Calculated properties

Task: estimate the HSE06 result for the (110) surface of HfTe2Cl2 [C2/m] (10.7 Å film) (remark: doubtful).
Answer: work function 5.33 eV

Q: What does HSE06 give for the (112̄0) facet of Be₆NiZn [No. 166] (film thickness 3.7 Å)?
A: The work function is 4.99 eV.

Q: What does HSE06 give for the (112̄0) facet of Ta₂NbWC₄ [No. 160] (film thickness 6.2 Å)?
A: The work function is 4.22 eV.

Task: estimate the HISS result for the (010) facet of Ba₃Pd₂Cu₂ [No. 12] (film thickness 8.7 Å).
Answer: work function 2.45 eV

Task: estimate the LDA result for a (001) film of YIr4Ga6 (about 9 Å thick (on the ordered crystal's own axes), with Cd for the outermost Ga).
Answer: work function 4.37 eV

Task: estimate the r2SCAN+rVV10 result for a nanosheet of Ni₅GeS₂ [No. 139] (layer count 1).
Answer: work function 5.31 eV

Q: What does r2SCAN give for a nanosheet of CoPtSe₄?
A: The work function is 5.79 eV.

Task: estimate the r2SCAN+SOC result for the (10-10) surface of Y3PtPd2Sn3 [P-62m] (19.3 Å film).
Answer: work function 3.20 eV

Task: estimate the PBEsol result for the (10-11) surface of NiCu [R-3m] (6.4 Å film).
Answer: work function 4.89 eV

Q: What does r2SCAN+D3(BJ)-ATM give for the (0001) surface of Mg4Cu2Zn [R-3m] (7.0 Å film)?
A: The work function is 3.40 eV.

Q: What does r2SCAN+rVV10 give for the (11-20) surface of Hf2PSe [R3m] (7.2 Å film)?
A: The work function is 3.93 eV.

Task: estimate the vdW-DF3-opt1 result for the (110) facet of ZrRuIrAl [No. 216] (film thickness 6.6 Å).
Answer: work function 4.54 eV

Q: What does PBEsol give for the (112̄0) facet of SrAuP [No. 187] (film thickness 6.4 Å)?
A: The work function is 3.63 eV.

Task: estimate the vdW-DF3-opt2 result for the (110) facet of LiScIrSb [No. 216] (film thickness 6.8 Å).
Answer: work function 2.85 eV

Q: What does rev-vdW-DF2 give for the (001) facet of TaNbGe [No. 62] (film thickness 16.9 Å)?
A: The work function is 4.49 eV.

Q: What does r2SCAN+SOC give for the (010) facet of IrPtGe₂ [No. 11] (film thickness 7.4 Å)?
A: The work function is 4.82 eV.

Task: estimate the MS0 result for the (100) facet of CaCuAl [No. 139] (film thickness 6.5 Å) (remark: doubtful).
Answer: work function 3.27 eV

Q: What does HSE06 give for the (110) facet of Ag₄CuAl₃ [No. 10] (film thickness 12.3 Å)?
A: The work function is 4.51 eV.

Q: What does vdW-DF3-opt2 give for the (112̄0) facet of BaSc₂S₃ [No. 164] (film thickness 5.7 Å)?
A: The work function is 2.75 eV.

Task: estimate the HSE06 result for the (0001) facet of Ca₄Ag₂Ga [No. 166] (film thickness 8.3 Å).
Answer: work function 2.76 eV

Task: estimate the MGGAC result for the (100) surface of SrRhGe3 [I4mm] (8.8 Å film).
Answer: work function 3.85 eV

Task: estimate the r2SCAN+SOC result for the (101̄0) facet of MgYRh [No. 189] (film thickness 6.3 Å).
Answer: work function 3.21 eV

Task: estimate the MS1 result for the (100) facet of TaPd [No. 129] (film thickness 9.8 Å).
Answer: work function 3.98 eV

Task: estimate the HSE06 result for the (112̄0) facet of Ru₅Rh [No. 187] (film thickness 5.4 Å).
Answer: work function 4.58 eV